First-principles data

Formula; Symmetry; Case; Theory; Remark; Substitutional energy [eV]
Sc3RhGa3Si2; P31m; La substituting for Sc, 1 in 9; GGA-PBEsol; -; 0.92
monoclinic FeSb₄ (iron antimonide); #5; cobalt substitutional on iron (CoFe), 1/6 substitution; HSE; -; -0.57
monoclinic Rb₃LuF₆ (rubidium lutetium fluoride); #12; bromine substitutional on fluorine (BrF) (3-fold site), 1/18 substitution; SevenNet-l3i5 (machine-learned potential); -; 2.55
In4P2AsSb; Pmm2; O substituting for P (site 3 of 3), 1 in 8; GGA-PBEsol; doubtful; -1.08
orthorhombic Ca₂Al₂O₅ (calcium aluminum oxide); #46; niobium substitutional on calcium (NbCa), 1/8 substitution; r²SCAN; -; 5.16
orthorhombic In₃Ga₂AlAs₆ (indium gallium aluminum arsenide); #25; germanium substitutional on gallium (GeGa), 1/4 substitution; r2SCAN+SOC; doubtful; 1.41
monoclinic NiWO₄; -; yttrium substitutional on tungsten (YW), 1/4 substitution; SOGGA; "not the ground state; doubtful: it includes the strain energy of another functional's geometry"; -0.44
orthorhombic InAlPAs; #24; cadmium substitutional on aluminum (CdAl), 1/8 substitution; r²SCAN; -; 1.82